clean palladium (111) surface, reaction N2H4 → NH2* + NH2* (dissociative adsorption), 1.05 nm² cell by r²SCAN+rVV10 (remark: r2SCAN+rVV10's magnetism here may be an artefact) → transition-state interatomic distance of the N–N bond broken in the reaction 2.10 Å, lower bound on the imaginary frequency of the transition state 372 cm-1